We ran HSE06 on r2SCAN geometries on an In atom (bonded to 6 O at 2.08 to 2.31 Å) in a-InGaZnO4 (cooling rate 270 K/ps) (sample 8, generated by quenching, no defect introduced) (remark: such values missed their lab check, which had only other elements; a learned potential made the glass) and found that its quadrupole coupling C_Q of ¹¹⁵In is -143 MHz.